Calculated properties

ordered Ba0.5Sr2.5NiO4 (space group C2) was studied in HSE06, where its mean distance from Ba to its 7 nearest neighbours equals 2.728 Å and its mean distance from Sr to its 7 nearest neighbours equals 2.650 Å.